Calculated properties

orthorhombic SrPd₅Bi₂ [Immm]
functional: PBEsol
DOS within ~0.2 eV of EF: 0.516 states/eV per atom

triclinic AgMnInTe₃ [P1]
functional: PBEsol+DMFT
maximum PM-phase persistent d-shell moment: 4.798 Bohr magnetons
highest instantaneous on-site magnetic moment of the d electrons: 4.820 Bohr magnetons

rutile VO2 [P42/mnm], (101) surface, 7.2 Å film
functional: MACE-MPA-0 (machine-learned potential)
surface energy σ: 0.9 J m-2

CaNi₂Ga₂, (100) thin film, thickness ~8 Å, Li replacing the outermost Ca atoms
functional: PBEsol
DOS within ~0.2 eV of EF: 0.544 states/eV per atom

orthorhombic Zn₆SSe₅ [Pmm2], neutral V_{Se} center (site 1 of 3), supercell of 24 atoms
functional: HSE06
mean radial displacement of the defect's first coordination shell (positive outward): -0.196 Å
greatest distance moved by any host atom: 0.745 Å

cubic Ba₂MgSbO₆ [Fm3̄m], neutral Oᵢ center, supercell of 30 atoms
functional: r2SCAN
DOS within ~0.4 eV of EF: 0.547 states/eV per atom

trigonal TiTaGe [P31m], neutral V_{Ta} center, supercell of 27 atoms
functional: r²SCAN+SOC
DOS within ~0.4 eV of EF: 0.539 states/eV per atom

orthorhombic BaSrZnP₂(100) surface [Cmc2₁], film thickness 8.5 Å
functional: sX-LDA
IP: 3.5 eV

monoclinic ZnIn₆P₅As₂ [C2], dopant pair: middle
functional: PBEsol
pairwise interaction energy ΔE_int (positive = repulsive): 0.077 eV

tetragonal Zr₅Rh₄Cu(110) surface [P4/mmm], film thickness 7.0 Å
functional: HSE06
remark: doubtful: it includes the strain energy of another functional's geometry
surface energy σ: 1.5 J m-2

tetragonal ordered Ga₀.₆Al₀.₄As(100) surface [I4̄m2], film thickness 8.0 Å
functional: TM
IP: 5.2 eV

tetragonal Hf₄NiAl(101) surface [P4/mcc], film thickness 8.1 Å
functional: r2SCAN
average nearest-neighbor distance: 2.635 Å
film thickness t from the outermost nuclear positions: 6.713 Å
shortest nearest-neighbor distance: 2.490 Å

D022 VPt₃ [I4/mmm], Au_{Pt} center (site 1 of 2), on 1 of 24 sublattice sites
functional: r2SCAN
unit cell dimension a: 3.869 Å
c-axis length: 7.905 Å
mean distance between the dopant and its 12 nearest neighbours: 2.783 Å
relative change in volume per atom: 0.485 %

trigonal HgSbP [P3m1], S_{Sb} center, on 1 of 9 sublattice sites
functional: LDA
remark: doubtful: it includes the strain energy of another functional's geometry
ΔE_sub: 0.3 eV

hexagonal SrPtSb(112̄0) surface [P6̄m2], film thickness 4.5 Å
functional: r2SCAN
average nearest-neighbor distance: 2.776 Å
film thickness t from the outermost nuclear positions: 3.403 Å
shortest nearest-neighbor distance: 2.597 Å

cubic Au₃Zn [Pm3̄m]
functional: SG4
DOS within ~0.4 eV of EF: 0.333 states/eV per atom